| Compound | Case | Method | Remark | Enthalpy of reaction at 298 K [eV] |
|---|---|---|---|---|
| the reaction TiCpCl3(g) + 5 AlH3(N(CH3)3)(g) → Al3Ti(s) + AlCp(g) + AlCl3(g) + 5 N(CH3)3(g) + 15/2 H2(g) | - | CCSD(T) with measured sublimation enthalpies and rev-vdW-DF2's formation energy of the solid | - | 1.16 |
| reaction Ru(dmbd)(CO)3(g) + 3 [AlH(CH3)2]2(g) → RuAl6(s) + dmbd(g) + 3 CO(g) + 6 CH3(g) + 6 CH4(g) | dmbd: 2,3-dimethylbutadiene | ωB97M-V with measured sublimation enthalpies and rev-vdW-DF2's formation energy of the solid | this method missed its lab check | 8.41 |
| the reaction WBr5(g) + 3/2 Si3H8(g) → WSi2(s) + 5/2 SiBr2(g) + 6 H2(g) | - | ωB97M(2) with measured sublimation enthalpies and rev-vdW-DF2's formation energy of the solid | the same calculation in ωB97M-V missed its lab check | -1.29 |
| reaction 2 Al(CH3CH(CH2)CH3)3(g) + Ir(C2H4)2Cp(g) → IrAl(s) + AlCp(g) + 6 CH3C(CH2)CH3(g) + 2 C2H4(g) + 3 H2(g) | - | ωB97M(2) with measured sublimation enthalpies and rev-vdW-DF2's formation energy of the solid | the same calculation in ωB97M-V missed its lab check | 3.73 |
| the reaction Ru(dmbd)(CO)3(g) + 5/4 CH3CH2OH(g) → Ru(s) + 5/4 dmbd(g) + 5/4 CH3CHO(g) + 3/2 CO2(g) | dmbd: 2,3-dimethylbutadiene | ωB97M-V with measured sublimation enthalpies | this method missed its lab check | -0.29 |
| reaction MoO2Cl2(g) + CH3OH(g) → Mo(s) + HCHO(g) + O2(g) + 2 HCl(g) | - | CCSD(T) with measured sublimation enthalpies | - | 5.36 |
| the reaction Co(tmeda)Cl2(g) + 1/2 SiH2I2(g) → Co(s) + tmeda(g) + 1/2 SiCl2(g) + 1/2 I2(g) + HCl(g) | tmeda: tetramethylethylenediamine | ωB97M(2) with measured sublimation enthalpies | the same calculation in ωB97M-V missed its lab check | 2.28 |
| the reaction Rh(CH2CHCH2)(CO)2(g) + 4 O2(g) → Rh(s) + 5 CO2(g) + 5/2 H2(g) | - | ωB97M(2) with measured sublimation enthalpies | the same calculation in ωB97M-V missed its lab check | -17.84 |
| the reaction MoCl4(g) + 4 SiH3Cl(g) → MoSi2(s) + 2 SiCl4(g) + 6 H2(g) | - | CCSD(T) with measured sublimation enthalpies and rev-vdW-DF2's formation energy of the solid | - | -5.92 |
| reaction 3 Mo(PF3)6(g) + 4/3 SiH3Cl(g) → Mo3Si(s) + 1/3 SiCl4(g) + 18 PF3(g) + 2 H2(g) | - | ωB97M(2) with measured sublimation enthalpies and rev-vdW-DF2's formation energy of the solid | the same calculation in ωB97M-V missed its lab check | 7.55 |
| reaction Ru(acac)3(g) + 2 SiH3Cl(g) → RuSi(s) + 3 CH3CHO(g) + 2 CH3CCH(g) + SiCl2(g) + 3 CO(g) + 7/2 H2(g) | acac: acetylacetonate | ωB97M(2) with measured sublimation enthalpies and rev-vdW-DF2's formation energy of the solid | the same calculation in ωB97M-V missed its lab check | 6.55 |
| reaction Rh(acac)(CO)2(g) + 1/2 [Al(N(CH3)2)3]2(g) → RhAl(s) + CH3CCC(CH3)O(g) + 1/2 HN(CH3)2(g) + 5/2 CH3NCH2(g) + 2 CO(g) + 1/2 H2(g) + H2O(g) | acac: acetylacetonate | ωB97M(2) with measured sublimation enthalpies and rev-vdW-DF2's formation energy of the solid | the same calculation in ωB97M-V missed its lab check | 5.02 |
| reaction Ir(acac)(CO)2(g) + 6 Al(CH3)2Cl(g) → IrAl3(s) + AlH2(acac)(g) + 2 AlCl3(g) + 6 C2H2(g) + 2 CO(g) + 11 H2(g) | acac: acetylacetonate | CCSD(T) with measured sublimation enthalpies and rev-vdW-DF2's formation energy of the solid | - | 14.67 |
| reaction Ni(CH2CHCH2)2(g) + 3 AlH(CH3)2(g) → NiAl3(s) + 6 C2H2(g) + 19/2 H2(g) | - | ωB97M(2) with measured sublimation enthalpies and rev-vdW-DF2's formation energy of the solid | the same calculation in ωB97M-V missed its lab check | 12.31 |
| reaction Ni(EtCp)2(g) + Si2H6(g) → NiSi2(s) + 2 cyclo[C(CCH2)CHCHCHCH](g) + 6 H2(g) | - | ωB97M-V with measured sublimation enthalpies and rev-vdW-DF2's formation energy of the solid | this method missed its lab check | 3.65 |
| reaction Ni(iPr-dad)2(g) + Al(CH3)3(g) → NiAl(s) + 5 CH3CCH(g) + 4 HCN(g) + 17/2 H2(g) | iPr-dad: 1,4-diisopropyl-1,4-diazabutadiene | ωB97M(2) with measured sublimation enthalpies and rev-vdW-DF2's formation energy of the solid | the same calculation in ωB97M-V missed its lab check | 14.94 |
| reaction Ti(N(CH3)2)4(g) + Si2H6(g) → TiSi2(s) + 4 CH3NCH2(g) + 5 H2(g) | - | ωB97M(2) with measured sublimation enthalpies and rev-vdW-DF2's formation energy of the solid | the same calculation in ωB97M-V missed its lab check | 3.52 |
| reaction 3 Ir(CH2CHCH2)3(g) + 5 SiH3N(CH3)2(g) → Ir3Si5(s) + 32/3 CH3CHCH2(g) + 5 HCN(g) + 21/2 H2(g) | - | CCSD(T) with measured sublimation enthalpies and rev-vdW-DF2's formation energy of the solid | - | -1.77 |
| reaction Ti(C6H6)2(g) + AlH3(N(CH3)3)(g) → TiAl(s) + 11/6 C6H6(g) + N(CH3)3(g) + CH4(g) | - | ωB97M(2) with measured sublimation enthalpies and rev-vdW-DF2's formation energy of the solid | the same calculation in ωB97M-V missed its lab check | -1.63 |
| reaction CoCp(CO)2(g) + 2 SiH2I2(g) → CoSi2(s) + 5/2 C2H2(g) + 2 CO(g) + 4 HI(g) | - | ωB97M(2) with measured sublimation enthalpies and rev-vdW-DF2's formation energy of the solid | the same calculation in ωB97M-V missed its lab check | 8.47 |
| reaction TaCp(CO)4(g) + 2 SiH4(g) → TaSi2(s) + 5/2 C2H2(g) + 4 CO(g) + 4 H2(g) | - | ωB97M-V with measured sublimation enthalpies and rev-vdW-DF2's formation energy of the solid | this method missed its lab check | 5.08 |
| reaction Sc(Me-amd)3(g) → Sc(s) + 3 C2H4(g) + 6 HCN(g) + 9/2 H2(g) | Me-amd: N,N'-dimethylacetamidinate | ωB97M(2) with measured sublimation enthalpies | the same calculation in ωB97M-V missed its lab check | 13.82 |
| reaction NbBr5(g) + 2 SiHCl3(g) + 9/2 H2(g) → NbSi2(s) + 5 HBr(g) + 6 HCl(g) | - | ωB97M(2) with measured sublimation enthalpies and rev-vdW-DF2's formation energy of the solid | the same calculation in ωB97M-V missed its lab check | 5.59 |
| reaction IrCl(CO)3(g) + 1/2 SiH(CH3)3(g) → Ir(s) + 1/2 SiCl(CH3)3(g) + 3 CO(g) + 1/2 HCl(g) | - | CCSD(T) with measured sublimation enthalpies | - | 0.77 |